We ran PBEsol on the band of the wag of CH2 bonded to two C (mixed with the C-C stretch of CH2 bonded to two C; C-C stretch of CH bonded to two C and Ir; the lower in wavenumber of 2 such; one mode per cell) at the reacting site after the step O-H* + Ir(MeCp)(chd) → O-Ir(chd)* + MeCpH (chd = 1,3-cyclohexadiene) on α-cristobalite SiO2(101) with 4.9 single silanols per nm² (1.6 nm² cell) (remark: not checked against measurements; the product may have lower forms; rough, from few k-points) and found that its integrated IR absorption intensity per cell, summed over both in-plane polarisations is 1.7 km/mol.